Simulation summary

## am-InGaZnO₄, Ga atom (neighbours O at 1.82, 1.83 and 1.85 Å; H at 1.63 Å; nearest metal Zn at 2.70 Å; 1.63 Å from the defect) at an O vacancy holding two H (charge +2; as one H on metal and a hydroxyl; the missing O was bonded to 1 In, 1 Ga and 1 Zn; nearest metals Zn at 1.9 Å, Ga at 2.0 Å, In at 2.5 Å, Ga at 2.7 Å and Ga at 3.1 Å)
LAK on r2SCAN geometries results
remark: such values missed their lab check; a learned potential made the glass
quadrupole coupling C_Q of ⁷¹Ga: -12.9 MHz
field-gradient asymmetry η: 0.36